Calculated properties

monoclinic Sc3TaNb2C6 [C2/m], neutral C monovacancy (site 2 of 2), 36-atom simulation cell, with respect to the elemental phases | r2SCAN+SOC (remark: doubtful: it includes the strain energy of another functional's geometry) | formation energy 0.90 eV